First-principles data

Calculations on triclinic AgGaP2Se5S (P1) with rVV10 yield a volume of 24 Å³ per atom.

With GGA-PBEsol, we obtain for TiAg2 (P6/mmm) a DOS within ~0.2 eV of E_F of 0.817 states/eV per atom, a mean Fermi speed of 3.904 10⁵ m/s, a Hill shear modulus of 43.12 GPa, a Young's modulus (Voigt–Reuss–Hill average) of 116.6 GPa, a c11 of 216.9 GPa and a c12 of 120.7 GPa.

With PET-MAD-S 1.6 (machine-learned potential), we obtain for tetragonal Ba2CaScSb2 (P-4m2) a formation energy of -1.0 eV atom⁻¹.

Calculations on rhombohedral AgLi4NBr2 (R-3m) with r²SCAN yield a calculated band-gap energy of 0.9 eV.

Calculations on orthorhombic SnZn4Se5 (Imm2) (-0.5% biaxial strain in the (001) plane) with r²SCAN yield a cell length a of 4.012 Å, a b-axis length of 21.61 Å, a lattice parameter c of 5.777 Å, a ρ of 5.139 g cm⁻³, a ⟨d_NN⟩ of 2.489 Å and a distance from zinc to the closest atom in its first coordination shell of 2.429 Å.

Calculations on cubic Fe4AlGe3 (Im-3m) with MACE-MPA-0 (machine-learned potential) yield a speed of sound (shear waves, polycrystal) of 3.254 km/s and a θ_D from the mean sound velocity of 477.8 K.

With rVV10, we obtain for rhombohedral Sr2Pd3In (R-3m) a volume of 23 Å³ per atom.

With HISS, we obtain for cubic SrLaIr4 (F-43m) a calculated band-gap energy of 0.0 eV.

Calculations on trigonal Sn3SeTe2 (P3m1) with r²SCAN (remark: without LO-TO splitting) yield a maximum zone-center phonon frequency (no LO-TO splitting) of 147 cm-1.

With GGA-PBEsol, we obtain for tetragonal HfZrSi2As2 (P4mm) an electrical resistivity at 300 K of 17 micro-ohm cm.

Calculations on rhombohedral silver hexafluorotantalate (R-3m) with CAM-B3LYP+SOC yield a calculated band-gap energy of 8.8 eV.

Calculations on monoclinic TlGaCl2F4 (C2/m) with PET-MAD-S 1.6 (machine-learned potential) yield a volume of 16 Å³ per atom.

Calculations on Hf2ZrSeTe5 (P3m1) (at 2 GPa) with r2SCAN+D3(BJ) yield a volume of 28 Å³ per atom.

With PET-MAD-S 1.6 (machine-learned potential), we obtain for La3CuGeSe7 (P63) a highest zone-center phonon frequency of the computed cell of 290.5 cm-1.

With HSE, we obtain for rhombohedral KIrS2 (R3m) (-1.5% uniaxial strain along [0001]) (remark: without LO-TO splitting) a maximum zone-center phonon frequency (no LO-TO splitting) of 352 cm-1.

With GW (G₀W₀@r2SCAN), we obtain for monoclinic Ca2SnPb3Te6 (C2) a calculated band-gap energy of 1.3 eV.

Calculations on tetragonal Nb3Mo2Ru (P4/mmm) (on the lattice of V3Mo2Ru) with r²SCAN yield a ρ_ph(300 K) in the ab plane of 6.754 micro-ohm cm, a c-axis electron-phonon resistivity at room temperature of 10.95 micro-ohm cm, an electron-phonon coupling constant λ of 0.377 and a conduction-electron mean free path at room temperature of 12.54 nm.

With LC-ωPBE+SOC, we obtain for La2YScO8 (Cm) a calculated band-gap energy of 10.8 eV.

With MEAM (force field), we obtain for monoclinic CrCoNi3 (Cm) a bulk modulus K of 191 GPa.

With GGA-PBEsol, we obtain for hexagonal barium platinate (P63mc) a static dielectric constant of 14.

Calculations on RuAsO4 (I41md) with MS-B86bl yield a formation energy of -0.9 eV atom⁻¹.

Calculations on hexagonal Sc2Pb (P63/mmc) with LDA yield a DOS within ~0.2 eV of E_F of 1.614 states/eV per atom.

With HISS, we obtain for Sc2YAl2N5 (R3m) (+3% biaxial strain in the (0001) plane) a volume of 11 Å³ per atom.

Calculations on stannite copper zinc germanium selenide (+1% biaxial strain in the (001) plane) with GGA-PBEsol yield a calculated band-gap energy of 0.0 eV. As measured, unstrained Cu2ZnGeSe4 (tetragonal) has a band gap of 1.63 eV.

With PET-MAD-S 1.6 (machine-learned potential), we obtain for rhombohedral InGa2AlAs4 (R3m) a volume of 24 Å³ per atom.

Calculations on monoclinic Li4Ba3SrP4 (C2/m) with GGA-PBEsol (remark: doubtful: differences from other cells or methods may come from unequal k-meshes, smearings or other settings) yield an average linear thermal expansion coefficient at room temperature of 13.85 ×10⁻⁶ K⁻¹ and an average Grüneisen parameter at room temperature of 1.151.

With PBEsol+SOC, we obtain for HfIr (P4/mmm) (remark: without LO-TO splitting) a maximum zone-center phonon frequency (no LO-TO splitting) of 140 cm-1.

Calculations on SnS2 (Fd-3m) with r²SCAN yield a Poisson's ratio (Voigt–Reuss–Hill average) of 0.230, an aggregate compressional wave velocity V_P of 4.456 km/s, a speed of sound (shear waves, polycrystal) of 2.640 km/s and a θ_D from the mean sound velocity of 303.3 K.

Calculations on Sn5S4Se (I4/mmm) with GGA-PBEsol yield a bulk modulus K of 60 GPa.

With TPSS, we obtain for CsCl-type LiPd (Pm-3m) (+3% biaxial strain in the (111) plane) a DOS within ~0.2 eV of E_F of 0.348 states/eV per atom, a mean Fermi speed of 7.533 10⁵ m/s, a strain-induced change in total energy of 9.515 meV/atom and a direction-averaged in-plane stress σ_ip (positive for tension) of 4.512 GPa.

With HSE, we obtain for orthorhombic TaAu (Cmcm) a bulk modulus K of 198 GPa.

Calculations on monoclinic MgZn3S2Se2 (Pm) with SCAN+rVV10 yield a formation energy of -1.0 eV atom⁻¹.